First-principles data

Formula & Space group & System & Theory & Result \\
\hline
Ga4CdSb4S & R3m, rhombohedral & temperature: 300 & HSE06 & κph at 300 K along the most thermally conductive direction, from the BTE at the HSE06 level 13.10 W/m-K; directionally averaged lattice thermal conductivity κL of the isotopically pure crystal at 300 K from the HSE06 phonon BTE 11.94 W/m-K; fractional four-phonon scattering rate Γ4/Γ_tot of heat-carrying phonons at 300 K from the HSE06 Boltzmann transport equation (BTE) 14.1 %; cutoff MFP giving half of the total lattice thermal conductivity at 300 K by the BTE with the HSE06 hybrid functional 151.4 nm; a-axis lattice thermal conductivity at 300 K (BTE, HSE06) 13.10 W/m-K; HSE06-BTE κl ∥ b at 300 K 13.10 W/m-K \\
SnCu2La2 (111) surface & Cmmm, orthorhombic & - & r2SCAN & E_vac − EF 3.39 eV \\